Computed values

Cr2InSc3O12 [Amm2]
functional: r2SCAN meta-GGA
conduction-band effective mass: 1.47 m0

AsSe2 [C2]
functional: rVV10
conduction-band effective mass: 0.28 m0

Al2BaS2Se2 [Cccm]
functional: LMBJ
conduction-band effective mass: 0.64 m0

BiTl2LaSe4 [P2/m]
functional: GGA-PBEsol
conduction-band effective mass: 0.18 m0

Ag2NaCl3 [I4/mmm]
functional: MS1
conduction-band effective mass: 0.34 m0

Al7P4SbAs2 [P1]
functional: r2SCAN meta-GGA
remark: doubtful
conduction-band effective mass: 0.32 m0

Ca6SiGeN6 [R3]
functional: r2SCAN meta-GGA
conduction-band effective mass: 1.11 m0

SnCdS2 [P63mc]
functional: r2SCAN+SOC
conduction-band effective mass: 0.36 m0

Zn2HgMgS4 [R3m]
functional: rMS-RPBEl
conduction-band effective mass: 0.17 m0

CdInTlGeSe4 [I222]
functional: rev-vdW-DF2
remark: doubtful: the gap is so narrow that the bands may be inverted
conduction-band effective mass: 0.56 m0

Zr2MnIn2Se6 [C2/m]
functional: r2SCAN meta-GGA
remark: doubtful: the gap is so narrow that the bands may be inverted
conduction-band effective mass: 0.62 m0

Cd2Pb4Se5Te [P-3m1]
functional: optB88-vdW
conduction-band effective mass: 0.16 m0

InNi2Ti2Sb [I-42d]
functional: r2SCAN+rVV10
remark: doubtful
conduction-band effective mass: 0.74 m0

GaIn2Bi2SbSe9 [Cm]
functional: mTASK
conduction-band effective mass: 0.31 m0

Zn2Cd3Se2Te3 [Imm2]
functional: optB88-vdW
conduction-band effective mass: 0.06 m0

InGa3Al3N7 [Cm]
functional: r2SCAN meta-GGA
conduction-band effective mass: 0.23 m0

Na2CsH2F [Immm]
functional: HSE06 hybrid DFT
conduction-band effective mass: 0.54 m0

Ta2AlScO8 [Cmmm]
functional: SOGGA
conduction-band effective mass: 1.01 m0

Ba2PbSrO4 [Cmmm]
functional: r2SCAN meta-GGA
conduction-band effective mass: 0.59 m0

Al2GaAsSb2 [Cm]
functional: r2SCAN meta-GGA
conduction-band effective mass: 0.20 m0

Ga2In2AgLi2NaS8 [C2]
functional: GGA-PBEsol
conduction-band effective mass: 0.23 m0

In2CaTeS3 [C2]
functional: GGA-PBEsol
conduction-band effective mass: 0.37 m0

Pb3MgS2SeTe [I4mm]
functional: r2SCAN meta-GGA
conduction-band effective mass: 0.28 m0

AgCuAl2Se4 [Amm2]
functional: PBEsol+D3(BJ)
conduction-band effective mass: 0.12 m0

NbTaSnO6 [Cm]
functional: DFT-LDA
conduction-band effective mass: 1.00 m0

MgGe2O5 [Pbam]
functional: r2SCAN meta-GGA
conduction-band effective mass: 0.33 m0

Li4K2SbAs [Pmm2]
functional: r2SCAN meta-GGA
conduction-band effective mass: 0.27 m0

ZrBi3Ag3S8 [R-3m]
functional: HSE06 hybrid DFT
remark: doubtful
conduction-band effective mass: 0.26 m0

Ga2TeSe [P63mc], nanosheet, 2-layer
functional: r2SCAN+D3(BJ)
remark: doubtful
conduction-band effective mass: 0.16 m0

Nb3Sc6LiNa2N12 [Fmm2]
functional: GGA-PBEsol
remark: doubtful
conduction-band effective mass: 0.50 m0

H3CdSI3 [P1], nanosheet, 4-layer
functional: r2SCAN+D3(BJ)
conduction-band effective mass: 0.41 m0

V2MnBr6 [C2/m]
functional: SOGGA
remark: not the ground state; doubtful: the gap is so narrow that the bands may be inverted
conduction-band effective mass: 1.71 m0